Computed values

1. gas-phase ion-pair formation e⁻ + GaMe2(vinyl) → GaMe2⁺ + C2H3⁻ + e⁻: CCSD(T)//ωB97X-D3(BJ) (remark: not checked against measurements) thermochemical threshold Eth(0 K) 8.97 eV
2. GaH2(C2H4)⁻ + H dissociation channel of electron attachment to an isolated GaH3(C2H4) molecule: PBE0-D3(BJ)//ωB97X-D3(BJ) (remark: not checked against measurements) thermochemical threshold Eth(0 K) 1.59 eV
3. dissociative attachment process e + PtCl(CO) → Cl⁻ + Pt(CO) in the gas phase: PBE0-D3(BJ)//ωB97X-D3(BJ) (remark: not checked against measurements; includes a large, rough spin-orbit shift) thermochemical threshold Eth(0 K) -0.30 eV
4. the gas-phase ion-pair formation e⁻ + ZrOI → ZrI⁺ + O⁻ + e⁻: r²SCAN-D4//ωB97X-D3(BJ) (remark: not checked against measurements) thermochemical threshold Eth(0 K) 12.88 eV
5. the gas-phase dissociative electron attachment e⁻ + SiHCl → SiH⁻ + Cl: ωB97M-V//ωB97X-D3(BJ) (remark: not checked against measurements) thermochemical threshold Eth(0 K) 3.38 eV
6. GaH⁻ + Br dissociation channel of electron attachment to an isolated GaHBr molecule: CCSD(T)//ωB97X-D3(BJ) (remark: not checked against measurements) thermochemical threshold Eth(0 K) 2.16 eV
7. CoO⁺ + I + 2e⁻ channel in electron ionization of gaseous CoOI: CCSD(T)//ωB97X-D3(BJ) (remark: not checked against measurements) thermochemical threshold Eth(0 K) 11.44 eV
8. the gas-phase dissociative electron attachment e⁻ + TiF(OH) → TiF + OH⁻: B2GP-PLYP-D3(BJ)//ωB97X-D3(BJ) (remark: not checked against measurements) thermochemical threshold Eth(0 K) 3.57 eV